First-principles data

PBEsol on r2SCAN+rVV10 geometries predicts that a vacuum-separated HfO2 (010) slab containing 6 cation layers and constructed from the monoclinic structure (space group P21/c) (double-sided H2O adsorption, 3 per side per 26 Å² cell) (remark: the same calculation in r2SCAN+rVV10 missed its lab check) has a γ_surf (mean of both faces, relative to the crystal and free H2O at 0 K) of -0.64 J/m^2 and an adsorption energy per H2O relative to the bare film (negative if favorable) of -1.163 eV.
PBEsol on r2SCAN+rVV10 geometries gives the 10-cation-layer free-standing (110) slab of NaCl-type ZnO (Fm-3m) (unpassivated) (remark: not checked against measurements) a γ_surf (mean of both faces) of 1.61 J/m^2, an energy difference ΔE relative to the bulk P63mc wurtzite polymorph of 484.1 meV per cation, an energy of the crystal that it was cut from relative to the bulk wurtzite (P63mc) phase of 226.5 meV per cation and a magnitude of the vacuum-level step across the film of 0.00 eV.
r2SCAN+rVV10 gives a vacuum-separated ZrO2 (101) slab containing 12 cation layers and constructed from the monoclinic structure (space group P21/c) (unpassivated) (remark: not checked against measurements) a γ_surf (mean of both faces) of 1.94 J/m^2, an E − E(bulk monoclinic P21/c) of 418.2 meV per cation and a magnitude of the vacuum-level step across the film of 0.01 eV.
r2SCAN+rVV10//rev-vdW-DF2 predicts that a (010) slab of scandium monosilicide (ScSi) (No. 63) (outer planes as cut: Si/Sc/Sc/Si at depths of 0.0/0.6/2.8/3.3 Å, axes: 4.0 × 9.9 × 3.7 Å) (remark: not checked against measurements) has a γ_surf of 1.90 J/m^2.
optB88-vdW//rev-vdW-DF2 predicts that the (10-11) surface of VSi2 (P6222) (outer planes as cut: Si2/Si/VSi/V at depths of 0.0/0.6/1.1/1.7 Å) (remark: not checked against measurements) has a γ_surf (at mid-range chemical potentials) of 2.08 J/m^2.
r2SCAN on r2SCAN+rVV10 geometries predicts that an unsupported (001) nanosheet comprising 3 cationic layers of orthorhombic Pca21-Hf0.5Zr0.5O2 (polar axis: c, ordering: alternate Hf and Zr planes, adsorbates per 26 Å²: 1 OH⁻ on positive face, 1 H⁺ on negative face) (remark: not checked against measurements) has a γ_surf (mean of both faces, relative to the crystal and free H2O at 0 K) of 1.28 J/m^2, an energy above the monoclinic bulk (space group P21/c), with H2O referenced to the free molecule at 0 K of 759.0 meV per cation, a parent-crystal ΔE vs. bulk monoclinic (P21/c) of 55.3 meV per cation and a ΔE_rxn per pair of charges added to the faces (clean-slab reference, H2O consumed, exothermic if negative) of -3.368 eV.
rev-vdW-DF2 gives the (102) surface of RhSi (Pnma) (outer planes as cut: Rh/Si/RhSi/Si at depths of 0.0/0.6/0.9/1.3 Å, axes: 5.6 × 3.1 × 6.4 Å) (remark: not checked against measurements) a γ_surf of 2.26 J/m^2.
one-shot HSE06 on r2SCAN+rVV10 orbitals and geometries predicts that the 6-cation-layer rutile (P42/mnm) TiO2(101) slab in vacuum (3 adsorbed H2O per face in a 2×1 cell (50 Å²)) (remark: the same calculation in r2SCAN+rVV10 missed its lab check) has a γ_surf (mean of both faces, relative to the crystal and free H2O at 0 K) of 0.01 J/m^2 and an adsorption energy per H2O relative to the bare film (negative if favorable) of -1.138 eV.